* intermetallic Nb₄VRu(110) surface (P4/mmm), 11.2 Å thick film: HSE06 (remark: doubtful: it includes the strain energy of another functional's geometry) surface energy 2.59 J/m2
* intermetallic AgCu₅ (Amm2): r2SCAN+D3(BJ) (remark: doubtful: it includes the strain energy of another functional's geometry) formation energy 0.10 eV/atom
* intermetallic ZrTiPd (P4/nmm): r2SCAN density of states within about 0.4 eV of the Fermi level 0.769 states/eV per atom
* scandium titanium arsenide ScTiAs₂ (C2/m): PBEsol density of states within about 0.4 eV of the Fermi level 0.485 states/eV per atom, energy of mixing from ScAs and TiAs in the P63/mmc structure 34.97 meV/atom
* Sc5ZrSb6 (C2/m), (010) surface, 18.4 Å film: HSE06 (remark: doubtful: it includes the strain energy of another functional's geometry) surface energy 1.09 J/m2
* Ca2Au2AsSb (P3m1), (11-20) surface, 4.5 Å film: MVS ionization energy 3.96 eV
* Bi₂Se₂Te (Cm): r2SCAN+D3(BJ) formation energy -0.37 eV/atom; vs experiment: Bi2Se2Te (R-3m): formation enthalpy -128 kJ/mol, or -0.265 eV/atom
* ordered Zn₀.₈Cd₀.₂S₀.₈Se₀.₂ (I4̄): BEEF-vdW computed band gap 1.74 eV
* CoIN₂O₂ (Pnma), neutral vacant nitrogen site (VN) (site 2 of 2), 48 atoms per supercell: r2SCAN+D3(BJ) mean outward shift of the defect site's first shell of neighbours -1.106 Å, largest shift of a host atom 1.177 Å
* strontium rhodium aluminum silicide SrRhAl₄Si₂ (P4/mmm): PBEsol+DMFT largest lasting moment of a d shell in the paramagnet 0.021 μB, largest instantaneous moment of a d shell 1.071 μB
* intermetallic Zr₂Co₂Al(100) surface (Immm), 4.0 Å thick film: PBEsol surface energy 2.05 J/m2
* lanthanum cobalt platinum oxide La₂CoPtO₆ (P2₁/c), neutral vacant oxygen site (VO) (site 2 of 3), 40 atoms per supercell: r2SCANh computed widest gap near the Fermi level 2.494 eV, computed gap between filled and empty levels 2.494 eV, net spin moment of the cell 12 μB, largest spin moment on one atom 2.620 μB
* bismuth indium fluoride BiInF₆ (R3̄): PBEsol (remark: doubtful) mean electron effective mass 0.65 m_e
* intermetallic Ti₂Ta(101̄1) surface (P6/mmm), 6.8 Å thick film: r2SCAN mean distance to the nearest neighbour 2.688 Å, distance between the film's outermost nuclei 4.544 Å
* Sc4NiCu3 (P4/mmm), (110) surface, 9.0 Å film: PBEsol computed band gap 0.00 eV
* BiO₆SbZn₂ (R3̄): HSE06 computed widest gap near the Fermi level 3.466 eV, computed gap between filled and empty levels 3.466 eV
* PbSnPo2 (R-3m), (11-20) surface, 4.6 Å film: r2SCAN surface energy 0.18 J/m2
* ordered W₀.₇₅Mo₀.₂₅Mn₂ (P3m1), neutral tungsten-on-manganese antisite defect (WMn) (site 4 of 4), 36 atoms per supercell: HSE12 density of states within about 0.4 eV of the Fermi level 0.693 states/eV per atom
* intermetallic MgLaRh₄ (F4̄3m), neutral magnesium-on-lanthanum antisite defect (MgLa), 24-atom cell, μi = μi(pure element): AM05 (remark: doubtful: it includes the strain energy of another functional's geometry) formation energy 1.51 eV
* InGaAl2P4 (R3m), neutral Al vacancy (site 2 of 2), 32-atom cell: PBEsol (remark: doubtful) net spin moment of the cell 1.072 μB
* manganese iron cobalt nitride Mn₂FeCoN₄ (I4̄), magnesium atom occupying a manganese lattice site (MgMn) (site 1 of 2), 1-in-8 replacement: r2SCAN density of states within about 0.4 eV of the Fermi level 0.618 states/eV per atom
* dicobalt germanide(100) surface (Pnma), 9.9 Å thick film: HSE06 work function 4.51 eV
* intermetallic Cd₃In (P4/mmm), zinc atom occupying an indium lattice site (ZnIn), +0.8% equibiaxial strain parallel to (001), Zn doping level 25%: HSE06 (remark: doubtful) density of states within about 0.4 eV of the Fermi level 0.318 states/eV per atom
* intermetallic HfCo₂Ga₅(100) surface (I4/mmm), 5.9 Å thick film: PBEsol computed band gap 0.00 eV